Computed values

r²SCAN run on Ta4MoC4 [I4/m] finished: shear modulus = 195 GPa, Young's modulus = 479 GPa
r²SCAN run on HfAu2Zn [Fm-3m, #225] finished: shear modulus = 21 GPa, Young's modulus = 61 GPa
r²SCAN run on Pt5SnP [P4/mmm, #123] finished: shear modulus = 42 GPa, Young's modulus = 118 GPa
r²SCAN run on LaMnGe2 [Cmcm] finished: shear modulus = 41 GPa, Young's modulus = 103 GPa